Simulation summary

According to PBEsol on rescaled r2SCAN geometries, (100) cleavage with Ca replacing Mo atoms at the fracture plane in Mo [Im3̄m] (Γ_Ca = 2.52 nm⁻² (1 per 4 primitive 2D cells), cell charge q = 0, cleaved between atomic planes spaced by 1.58 Å) (remark: not checked against measurements; may be of another magnetic state) has a change in the rigid work of separation per Ca atom (from the pure crystal's) of -3.21 eV, a peak traction (in rigid separation, estimated at r2SCAN's peak opening) of 34.8 GPa and a relative change in the peak traction (from the pure crystal's, estimated at r2SCAN's peak opening) of -17.6 %.